Calculated properties

Within r2SCAN, the 119Sn nuclear gamma resonance (NGR) spectrum of ZrMn$_6$Sn$_6$ intermetallic [P6/mmm] is found to have a mean isomer shift against CaSnO3 or SnO2 of 1.84 mm/s.

The 119Sn nuclear gamma resonance (NGR) spectrum of Sn$_2$SiS$_4$ [P2$_1$/m] was studied in r2SCAN+rVV10, where its mean isomer shift against CaSnO3 or SnO2 equals 3.67 mm/s.

The 119Sn nuclear gamma resonance (NGR) spectrum of HgSn$_2$Br$_4$ (mercury tin bromide) [Cc] was studied in r2SCAN+rVV10, where its mean isomer shift against CaSnO3 or SnO2 equals 3.99 mm/s.

Within r2SCAN+rVV10, the 119Sn nuclear gamma resonance (NGR) spectrum of FrSn$_5$Cl$_{11}$ (francium tin chloride) [C2/m] is found to have a mean isomer shift against CaSnO3 or SnO2 of 4.12 mm/s.

The 119Sn Mössbauer spectrum of Ba2IrPtSn4 [Amm2] was studied in r2SCAN, where its mean isomer shift against CaSnO3 or SnO2 equals 1.97 mm/s.

The 119Sn nuclear gamma resonance (NGR) spectrum of CaYSn$_2$ intermetallic [Pmc2$_1$] was studied in r2SCAN, where its mean isomer shift against CaSnO3 or SnO2 equals 1.93 mm/s.

The 119Sn nuclear gamma resonance (NGR) spectrum of La$_2$NiRh$_4$Sn$_3$ intermetallic [P-4m2] was studied in r2SCAN, where its mean isomer shift against CaSnO3 or SnO2 equals 1.70 mm/s.

The 119Sn nuclear gamma resonance (NGR) spectrum of BaRh$_4$Sn$_6$ intermetallic [I-42m] was studied in r2SCAN, where its mean isomer shift against CaSnO3 or SnO2 equals 1.95 mm/s.

The 119Sn nuclear gamma resonance (NGR) spectrum of La$_4$RhSn$_8$ intermetallic [Pmm2] was studied in r2SCAN, where its mean isomer shift against CaSnO3 or SnO2 equals 2.12 mm/s.

The 119Sn nuclear gamma resonance (NGR) spectrum of Ca$_2$NiPtSn$_4$ intermetallic [Amm2] was studied in r2SCAN, where its mean isomer shift against CaSnO3 or SnO2 equals 2.03 mm/s.

Within r2SCAN, the 119Sn Mössbauer spectrum of Ga13Sn3 [Amm2] is found to have a mean isomer shift against CaSnO3 or SnO2 of 2.62 mm/s.

Within r2SCAN, the 119Sn nuclear gamma resonance (NGR) spectrum of Sr$_2$NiSn$_8$ intermetallic [P4/mmm] is found to have a mean isomer shift against CaSnO3 or SnO2 of 2.51 mm/s.

Within r2SCAN, the 119Sn nuclear gamma resonance (NGR) spectrum of Ag$_{15}$InSn$_4$ intermetallic [P4/mmm] is found to have a mean isomer shift against CaSnO3 or SnO2 of 2.14 mm/s.

Within r2SCAN+rVV10, the 119Sn nuclear gamma resonance (NGR) spectrum of SrMgSnSe$_4$ (strontium magnesium tin selenide) [Fdd2] is found to have a mean isomer shift against CaSnO3 or SnO2 of 1.56 mm/s.

Within r2SCAN+rVV10, the 119Sn nuclear gamma resonance (NGR) spectrum of AuSn$_3$Se$_2$ (gold tin selenide) [I4/mmm] is found to have a mean isomer shift against CaSnO3 or SnO2 of 3.07 mm/s.

The 119Sn nuclear gamma resonance (NGR) spectrum of Cu$_5$Sn$_2$S$_7$ (copper tin sulfide) [Cc] was studied in r2SCAN, where its mean isomer shift against CaSnO3 or SnO2 equals 1.70 mm/s.

Within r2SCAN, the 119Sn nuclear gamma resonance (NGR) spectrum of Zr$_2$Co$_3$Sn$_2$ intermetallic [R3m] is found to have a mean isomer shift against CaSnO3 or SnO2 of 1.39 mm/s.

The 119Sn nuclear gamma resonance (NGR) spectrum of InGaSn$_3$ intermetallic [P2$_1$/m] was studied in r2SCAN, where its mean isomer shift against CaSnO3 or SnO2 equals 2.55 mm/s.

Within r2SCAN, the 119Sn nuclear gamma resonance (NGR) spectrum of EuAuSn intermetallic [Imm2] is found to have a mean isomer shift against CaSnO3 or SnO2 of 1.86 mm/s.

Within r2SCAN, the 119Sn nuclear gamma resonance (NGR) spectrum of Sc$_2$Ni$_2$Sn$_3$ intermetallic [Cmcm] is found to have a mean isomer shift against CaSnO3 or SnO2 of 1.83 mm/s.

The 119Sn nuclear gamma resonance (NGR) spectrum of CuInSn$_4$ intermetallic [C2/c] was studied in r2SCAN, where its mean isomer shift against CaSnO3 or SnO2 equals 2.77 mm/s.

The 119Sn nuclear gamma resonance (NGR) spectrum of AgAu$_2$Sn$_8$ intermetallic [C2/m] was studied in r2SCAN, where its mean isomer shift against CaSnO3 or SnO2 equals 2.72 mm/s.

Within r2SCAN, the 119Sn nuclear gamma resonance (NGR) spectrum of Sr$_3$Zn$_6$Sn$_5$ intermetallic [Pmmn] is found to have a mean isomer shift against CaSnO3 or SnO2 of 2.03 mm/s.

Within r2SCAN, the 119Sn nuclear gamma resonance (NGR) spectrum of NbPt$_{12}$Sn$_3$ intermetallic [P4/mmm] is found to have a mean isomer shift against CaSnO3 or SnO2 of 1.37 mm/s.

The 119Sn nuclear gamma resonance (NGR) spectrum of Zr$_4$NbNi$_5$Sn$_5$ intermetallic [R3m] was studied in r2SCAN, where its mean isomer shift against CaSnO3 or SnO2 equals 1.50 mm/s.

Within r2SCAN, the 119Sn nuclear gamma resonance (NGR) spectrum of Au$_2$AlSn$_2$ intermetallic [Cmc2$_1$] is found to have a mean isomer shift against CaSnO3 or SnO2 of 2.27 mm/s.

Within r2SCAN, the 119Sn nuclear gamma resonance (NGR) spectrum of Ba$_2$ZnSn$_3$ intermetallic [Fmmm] is found to have a mean isomer shift against CaSnO3 or SnO2 of 1.96 mm/s.

Within r2SCAN, the 119Sn Mössbauer spectrum of Sr2CuSn3 [Fmmm] is found to have a mean isomer shift against CaSnO3 or SnO2 of 1.89 mm/s.

Within r2SCAN, the 119Sn nuclear gamma resonance (NGR) spectrum of Sr$_2$Pd$_4$Sn$_3$As (strontium palladium tin arsenide) [P-4m2] is found to have a mean isomer shift against CaSnO3 or SnO2 of 1.93 mm/s.

Within r2SCAN, the 119Sn nuclear gamma resonance (NGR) spectrum of HfZrPd$_2$Sn$_2$ intermetallic [Pm] is found to have a mean isomer shift against CaSnO3 or SnO2 of 1.52 mm/s.

Within r2SCAN, the 119Sn Mössbauer spectrum of Ba2CaGa3Sn4 [P-4m2] is found to have a mean isomer shift against CaSnO3 or SnO2 of 2.32 mm/s.

Within r2SCAN, the 119Sn nuclear gamma resonance (NGR) spectrum of La$_3$CuSn$_2$ intermetallic [Pnma] is found to have a mean isomer shift against CaSnO3 or SnO2 of 1.83 mm/s.